Compound & System & Theory & Remark & Energy of the peroxide-bearing film minus that of the bare film and the O$_{2}$ consumed, per added O [eV] \\
\hline
isolated slab with 6 metal-atom layers built from bulk antipolar Pbca Hf$_{0.5}$Zr$_{0.5}$O$_{2}$ in the (100) orientation & indexed on a 10.0 × 5.2 × 5.1 Å cell, Hf and Zr in alternate planes, with 2 × (O added as a peroxide) on each face per 27 Å² cell & LDA on r²SCAN+rVV10 geometries & not checked against measurements; the bare film is only metastable & -0.231 \\